Simulation summary

diamond cubic silicon, Cl_Si defect, charge +2, spin 1/2, about C2v symmetry, nucleus: Si with 4 Si at 2.35 to 2.36 Å, 5.68 Å from the atom with the most spin, mean of 4 alike by r2SCAN on HSE06 geometries (remark: the isotropic part lacks core polarization) -> isotropic ²⁹Si hyperfine parameter A_iso -14.3 MHz, anisotropic part b of the silicon-29 hyperfine interaction (where A∥ = a + 2b) -1.17 MHz
β-silicon nitride, C_Si defect, charge -3, spin 1/2, about C1 symmetry, nucleus: Si with 4 N at 1.73 to 1.77 Å, 3.03 Å from the atom with the most spin by DD-PBE0 on HSE06 geometries (remark: this charge is never the stable one; the isotropic part lacks core polarization) -> isotropic ²⁹Si hyperfine parameter A_iso -18.2 MHz, anisotropic part b of the silicon-29 hyperfine interaction (where A∥ = a + 2b) -2.63 MHz